{"formula": "Ba₄AlSn₃", "sg": "Pmm2, #25", "xc": "r²SCAN", "E_f [eV atom⁻¹]": -0.70}